DFT results

formula & symmetry & functional & result \\
\hline
rhombohedral WMnO3 & R-3, No. 148 & r²SCAN+U & Mn magnetic moment 4.11 Bohr magnetons; W magnetic moment -0.92 Bohr magnetons \\
tetragonal In$_3$Pd$_4$Mn & P4/mmm & DFT (r2SCAN) & Mn magnetic moment 4.28 Bohr magnetons; Pd magnetic moment 0.04 Bohr magnetons \\
orthorhombic Fe$_{14}$CrSi & Cmmm & DFT (r2SCAN) & Cr magnetic moment -2.66 Bohr magnetons; Si magnetic moment -0.10 Bohr magnetons \\
tetragonal PuSrNa$_2$F$_8$ & I$\bar{4}$m2 & r²SCAN+U & Pu magnetic moment 3.59 Bohr magnetons \\
orthorhombic CoMnB & Pnma & DFT (r2SCAN) & Mn magnetic moment 3.11 Bohr magnetons; Co magnetic moment 1.51 Bohr magnetons; B magnetic moment -0.17 Bohr magnetons \\
monoclinic AgPuS$_2$O$_8$ & C2/m & DFT (r2SCAN) & Pu magnetic moment 4.50 Bohr magnetons \\
monoclinic EuRbTe$_2$O$_8$ & C2/c & DFT (r2SCAN) & Eu magnetic moment 5.92 Bohr magnetons \\
monoclinic AgBa$_4$AsI$_2$ & P2/m & r²SCAN+rVV10 & Ag magnetic moment 0.06 Bohr magnetons \\